Computed values

Carbon on the gallium sublattice at the Ga-core 30° Shockley partial dislocation in gallium arsenide GaAs (F-43m) (Burgers vector 1/6⟨112⟩, line along ⟨110⟩, glide plane (111), core structure: glide set, with its core atoms paired along the line, one defect per 16.0 Å of line) was studied in HSE06 on r²SCAN geometries (remark: not checked against measurements), where its most stable charge state (at the core, Fermi level at mid-gap) equals 1 e, its most stable charge state (in the bulk, Fermi level at mid-gap) equals 1 e, its transition level above the bulk valence band (+1/0, in the bulk) equals 1.20 eV and its transition level above the bulk valence band (0/-1, in the bulk) equals 1.21 eV.
Within r²SCAN+rVV10 on r²SCAN geometries, Cu_i in a-C:H with 36 at.% H (electron chemical potential at midgap) (remark: not checked against measurements; the glass is a bond-switching model) is found to have a most stable charge state of 0.00 e.
an extra Cs atom in amorphous Al2O3 (Fermi level at mid-gap) was studied in DD-PBE0 on r²SCAN geometries (remark: not checked against measurements; a learned potential made the glass), where its most stable charge state equals 1 e.
a single Mo atom inserted into an amorphous SiN:H network with 20 at.% H (electron chemical potential at midgap) was studied in DD-PBE0 on r²SCAN geometries (remark: not checked against measurements; the glass is a bond-switching model; no lower charge was tried), where its most stable charge state equals 1 e.
Within DD-PBE0 on r²SCAN geometries, ruthenium interstitial in amorphous Si3N4 (electron chemical potential at midgap) (remark: not checked against measurements; a learned potential made the glass; the guest binds to a flaw of the glass in some cells) is found to have a most stable charge state of 0.00 e.
Within r²SCAN+rVV10 on r²SCAN geometries, rhodium interstitial in amorphous Al2O3 (electron chemical potential at midgap) (remark: not checked against measurements; a learned potential made the glass) is found to have a most stable charge state of 1 e.
Within r²SCAN+rVV10 on r²SCAN geometries, aluminum interstitial in amorphous AlN (electron chemical potential at midgap) (remark: not checked against measurements; a learned potential made the glass; an electronic state is unsure) is found to have a most stable charge state of 1 e.
an extra Mo atom in amorphous HfAl2O5 (Fermi level at mid-gap) was studied in PBEsol on r²SCAN geometries (remark: not checked against measurements; a learned potential made the glass; a higher charge may be more stable), where its most stable charge state equals 3 e.
Within r²SCAN+rVV10 on r²SCAN geometries, Mo_i in a-Si:H ([H] = 10 at.%) (electron chemical potential at midgap) (remark: not checked against measurements; a learned potential made the glass; no lower charge was tried) is found to have a most stable charge state of 0.00 e.
an extra Pb atom in porous organosilicate glass (SiCOH) with two methyl groups to three Si (Fermi level at mid-gap) was studied in DD-PBE0 on r²SCAN geometries (remark: not checked against measurements; the glass is a bond-switching model; a higher charge may be more stable), where its most stable charge state equals 1 e.
one Al interstitial in porous carbon-doped oxide (SiCOH) with a methyl-to-Si ratio of 2/3 (electron chemical potential at midgap) was studied in DD-PBE0 on r²SCAN geometries (remark: not checked against measurements; the glass is a bond-switching model), where its most stable charge state equals 1 e.
an extra Na atom in hydrogenated amorphous silicon, with 10% H (Fermi level at mid-gap) was studied in HSE06 on r²SCAN geometries (remark: not checked against measurements; a learned potential made the glass), where its most stable charge state equals 1 e.
Within HSE06 on r²SCAN geometries, substitutional Ni on the Si site at the Lomer dislocation core in Si (Fd-3m) (Burgers vector 1/2⟨110⟩, line along ⟨110⟩, glide plane (001), core structure: 5/7 ring, one defect per 15.4 Å of line) (remark: not checked against measurements; the crystal between the cell's cores is strongly sheared) is found to have a most stable charge state (at the core, Fermi level at mid-gap) of 0.00 e, a most stable charge state (in the bulk, Fermi level at mid-gap) of -1 e, a transition level above the bulk valence band (0/-1, at the core) of 0.59 eV, a transition level above the bulk valence band (+1/0, in the bulk) of 0.12 eV, a transition level above the bulk valence band (0/-1, in the bulk) of 0.57 eV and a transition level above the bulk valence band (-1/-2, in the bulk) of 1.09 eV.
Within HSE06 on r²SCAN geometries, N on O's site at the threading screw (c-type) dislocation in ZnO (P63mc) (Burgers vector [0001], line along [0001], lowest core structure found, one defect per 10.4 Å of line) (remark: not checked against measurements) is found to have a most stable charge state (at the core, Fermi level at mid-gap) of 2 e, a most stable charge state (in the bulk, Fermi level at mid-gap) of 0.00 e, a transition level above the bulk valence band (+2/+1, at the core) of 1.38 eV, a transition level above the bulk valence band (+1/-1, at the core) of 1.92 eV, a transition level above the bulk valence band (+1/0, in the bulk) of 0.01 eV and a transition level above the bulk valence band (0/-1, in the bulk) of 1.38 eV.
Within r²SCAN+rVV10 on r²SCAN geometries, one excess Ba atom in hydrogenated a-SiCN at 39 at.% H (electron chemical potential at midgap) (remark: not checked against measurements; the glass is a bond-switching model; no lower charge was tried) is found to have a most stable charge state of 0.00 e.
Within r²SCAN+rVV10 on r²SCAN geometries, ruthenium interstitial in amorphous AlN (electron chemical potential at midgap) (remark: not checked against measurements; a learned potential made the glass) is found to have a most stable charge state of 0.00 e.
Within DD-PBE0 on r²SCAN geometries, an excess La atom dissolved in fluorosilicate glass (SiOF) at 7% F (electron chemical potential at midgap) (remark: not checked against measurements; the glass is a bond-switching model) is found to have a most stable charge state of 1 e.
Within HSE06 on r²SCAN geometries, an extra Zn atom in amorphous SiO2 of ordinary density, built by bond switching (Fermi level at mid-gap) (remark: not checked against measurements; the glass is a bond-switching model; no lower charge was tried) is found to have a most stable charge state of 0.00 e.
Within r²SCAN, an extra K atom in borosilicate glass with four B to 15 Si (electron chemical potential at midgap) (remark: not checked against measurements; the glass is a bond-switching model) is found to have a most stable charge state of 1 e.
Within HSE06 on r²SCAN geometries, Ni interstitial at the Si-core 30° basal Shockley partial dislocation in SiC (P63mc) (4H polytype, Burgers vector 1/3⟨1-100⟩, line along ⟨11-20⟩, glide plane (0001), core structure: glide set, with its core atoms paired along the line, one defect per 12.3 Å of line) (remark: not checked against measurements) is found to have a most stable charge state (at the core, Fermi level at mid-gap) of 1 e, a most stable charge state (in the bulk, Fermi level at mid-gap) of 0.00 e, a transition level above the bulk valence band (+1/0, at the core) of 1.77 eV, a transition level above the bulk valence band (+2/+1, in the bulk) of 0.38 eV and a transition level above the bulk valence band (+1/0, in the bulk) of 0.70 eV.
Substitutional P on the N site at a pure-edge threading dislocation (b = a) in gallium nitride GaN (P63mc) (Burgers vector 1/3⟨11-20⟩, line along [0001], glide plane (1-100), core structure: 5/7 ring, one defect per 10.4 Å of line) was studied in HSE06 on r²SCAN geometries (remark: not checked against measurements), where its most stable charge state (at the core, Fermi level 51% of the way up the gap) equals 1 e, its most stable charge state (in the bulk, Fermi level 51% of the way up the gap) equals 0.00 e, its transition level above the bulk valence band (+1/0, at the core) equals 1.79 eV and its transition level above the bulk valence band (+1/0, in the bulk) equals 0.04 eV.
interstitial K in Si-rich a-SiN:H (13 at.% H) (electron chemical potential at midgap) was studied in r²SCAN+rVV10 on r²SCAN geometries (remark: not checked against measurements; the glass is a bond-switching model), where its most stable charge state equals 1 e.
Within DD-PBE0 on r²SCAN geometries, an excess Ru atom dissolved in fluorosilicate glass (SiOF) at 7% F (electron chemical potential at midgap) (remark: not checked against measurements; the glass is a bond-switching model) is found to have a most stable charge state of 1 e.
Within DD-PBE0 on r²SCAN geometries, molybdenum interstitial in amorphous In2O3 (electron chemical potential at midgap) (remark: not checked against measurements; a learned potential made the glass; the cell was lower at charge +5, which isn't counted) is found to have a most stable charge state of 6 e.
Within r²SCAN+rVV10 on r²SCAN geometries, an extra Na atom in OSG (SiCOH) in which one quarter of the bridges are CH2 (electron chemical potential at midgap) (remark: not checked against measurements; the glass is a bond-switching model) is found to have a most stable charge state of 1 e.
bismuth interstitial in amorphous SiO2 (electron chemical potential at midgap) was studied in DD-PBE0 on r²SCAN geometries (remark: not checked against measurements; a learned potential made the glass), where its most stable charge state equals 1 e.
silver interstitial in amorphous Na2Si2O5 (electron chemical potential at midgap) was studied in DD-PBE0 on r²SCAN geometries (remark: not checked against measurements; a learned potential made the glass), where its most stable charge state equals 1 e.
Within PBEsol on r²SCAN geometries, an excess Ir atom dissolved in fluorosilicate glass (SiOF) at 7% F (electron chemical potential at midgap) (remark: not checked against measurements; the glass is a bond-switching model) is found to have a most stable charge state of 0.00 e.
Within PBEsol on r²SCAN geometries, an extra magnesium atom in amorphous SiO2 with an OH content of one group per six Si atoms (electron chemical potential at midgap) (remark: not checked against measurements; the glass is a bond-switching model) is found to have a most stable charge state of 2 e.
potassium interstitial in amorphous InGaZnO4 (electron chemical potential at midgap) was studied in r²SCAN+rVV10 on r²SCAN geometries (remark: not checked against measurements; a learned potential made the glass), where its most stable charge state equals 1 e.
an additional In atom in organosilicate glass (SiCOH) containing one CH3 group for every three Si (electron chemical potential at midgap) was studied in DD-PBE0 on r²SCAN geometries (remark: not checked against measurements; the glass is a bond-switching model), where its most stable charge state equals 1 e.
an extra Cu atom in borosilicate glass with four B to 15 Si (electron chemical potential at midgap) was studied in DD-PBE0 on r²SCAN geometries (remark: not checked against measurements; the glass is a bond-switching model), where its most stable charge state equals 1 e.